DFT results

compound; symmetry; system; method; remark; result
NiCuSn4; P4/mmm, No. 123; In substituting for Sn, 1 of 16 replaced; WC; doubtful: it includes the strain energy of another functional's geometry; substitution energy E_sub -0.1 eV
InAlGa2P3As; Pm; -; HSE06 hybrid DFT; -; "average distance from Ga to its 4 nearest neighbors 2.414 Å; average distance from Al to its 4 nearest neighbors 2.393 Å"
InGa5P4As2; C222, No. 21; Se substituting for As, 1 of 4 replaced; r2SCAN meta-GGA; -; "calculated largest gap near E_F 1.288 eV; calculated energy of the lowest unoccupied state relative to the highest occupied state 0.000 eV"
La6Ag5Al; Cmmm, No. 65; (010)-oriented surface, 8.0 Å slab; BLYP; doubtful: it includes the strain energy of another functional's geometry; E_surf 0.6 J m-2
ordered BiSbSe0.5Te2.5; C2/m, No. 12; neutral antisite Sb on the Te sublattice (next to 3 Bi), 40-atom simulation cell; rVV10; -; "average outward breathing displacement of the defect's nearest neighbours -0.106 Å; maximum host-atom displacement Δr_max 0.118 Å"
TlNiGaF6; P312, No. 149; (11-20)-oriented surface, 7.8 Å slab; r2SCAN meta-GGA; -; net spin moment 0.2 μB/atom
Sr4Ca4Mg3Ag; P1; -; r2SCAN meta-GGA; -; "D_calc 2.398 g cm⁻³; mean nearest-neighbor separation 3.239 Å; lattice parameter a 6.980 Å; lattice constant b 8.046 Å; unit-cell parameter c 9.704 Å; average distance from Ag to its 8 nearest neighbors 3.314 Å"
Mg3Ge2; P4_32_12, No. 96; -; DFT (PBEsol); -; D(E) averaged from about 0.4 eV below to about 0.4 eV above E_F 0.325 states/eV per atom
8H-CdI2; P3m1, No. 156; S substituting for I (site 2 of 8), 1 of 24 replaced; rVV10; -; "M_tot per cell 1 Bohr magnetons; max. atomic spin moment m_s 0.469 Bohr magnetons"
Rh3Ni4; -; slab model of the (001) surface, roughly 12 Å in thickness, a {100} face of the cubic parent, outermost rhodium substituted with ruthenium; DFT (PBEsol); -; "mean nearest-neighbor separation 2.495 Å; distance between the outermost atomic planes 10.21 Å; distance from a substituted site to the nearest host atom in the film 2.495 Å"
ordered Cs1.5Rb0.5GeCl3Br; Amm2, No. 38; -; N12-SX; doubtful: it includes the strain energy of another functional's geometry; Cs2GeCl3Br–Rb2GeCl3Br mixing energy (I4mm endmembers as reference) -1.360 meV per atom
CmPd3; -; (111) film, about 7 Å thick, with Pb for the outermost Cm; DFT-LDA; -; net spin moment 0.6 μB/atom
Sc4AgCu2Zn; R-3m, No. 166; Pt substituting for Cu, 1 of 8 replaced; r2SCAN meta-GGA; -; substitution energy E_sub -2.4 eV
Sc3VRu4; P4/mmm, No. 123; (110)-oriented surface, 6.6 Å slab; HSE06 hybrid DFT; -; workfunction 4.2 eV
ordered CaPd2Sn0.5Si1.5; P-4m2, No. 115; Ge substituting for Si (5-fold site), 1 of 12 replaced; HSE06 hybrid DFT; -; D(E) averaged from about 0.4 eV below to about 0.4 eV above E_F 0.377 states/eV per atom
MnRuIrGe; F-43m; (110) surface, 8.5 Å film; DFT (PBEsol); -; workfunction 4.8 eV
Ti10PdSb5; C2, No. 5; neutral Sb vacancy (next to 10 Ti), 32-atom simulation cell; DFT (PBEsol); -; D(E) averaged from about 0.4 eV below to about 0.4 eV above E_F 1.121 states/eV per atom
Ba3Mg4Au4; Immm, No. 71; neutral Ba vacancy (14-fold site), supercell size: 33 atoms, reference: pure elements; r2SCAN meta-GGA; -; defect formation energy 2.7 eV
Nb3Au2; I4/mmm, No. 139; -; HSE12s; -; D(E) averaged from about 0.4 eV below to about 0.4 eV above E_F 0.516 states/eV per atom
ScAgH4Cr2O10; P-1, No. 2; neutral interstitial H, supercell size: 36 atoms, reference: pure elements; DFT (PBEsol); -; defect formation energy -0.3 eV
Co2PtNi2; -; slab model of the (001) surface, ~8 Å thick ({110} of the parent tetragonal lattice), outermost Co replaced by Mn; HISS; -; calculated band gap E_g 0.0 eV
HfPt3S8; C2/m; sheet, 2 layers; r2SCAN+D3(BJ); -; cleavage energy E_cl 0.3 J m-2
V2W; I4/mmm, No. 139; -; r2SCAN meta-GGA; -; "lattice parameter a 3.053 Å; unit-cell parameter c 9.076 Å"
BaNiGe; Pnma; (100) surface, 5.9 Å film; DFT (PBEsol); -; workfunction 1.8 eV
Y5NiAu4; P4/mmm, No. 123; (101)-oriented surface, 10.3 Å slab; AM05; -; D(E) averaged from about 0.2 eV below to about 0.2 eV above E_F 0.707 states/eV per atom
V2GaC; R-3m; (11-20) surface, 4.4 Å film; BLYP; -; workfunction 3.6 eV
MgHfAs2; R3m, No. 160; (11-20)-oriented surface, 5.7 Å slab; r2SCAN+SOC; -; electron affinity (EA) 4.5 eV
TaIr5; Cmmm, No. 65; -; HSE06 hybrid DFT; -; D(E) averaged from about 0.4 eV below to about 0.4 eV above E_F 0.471 states/eV per atom
CsCl-type ScAu; -; Hf substituting for Sc, 1 of 16 replaced; r2SCAN meta-GGA; -; D(E) averaged from about 0.4 eV below to about 0.4 eV above E_F 0.729 states/eV per atom
Na3InP2O8; C2/m; Sn substituting for P, 1 in 8; DFT (PBEsol); -; "M_tot per cell 1 Bohr magnetons; max. atomic spin moment m_s 0.531 Bohr magnetons"
Y2CI2; P-3m1, No. 164; -; HSE12s+SOC; -; calculated band gap E_g 0.8 eV
BaAgVTe3; P2_1/m, No. 11; (001)-oriented surface, 9.5 Å slab; HSE06 hybrid DFT; doubtful; calculated band gap E_g 0.6 eV